formula, symmetry, theory, average Bader volume per Co atom [Å^3], average Bader volume per Ir atom [Å^3]
Co7Ir3, #12, r²SCAN, 10.2, 16.8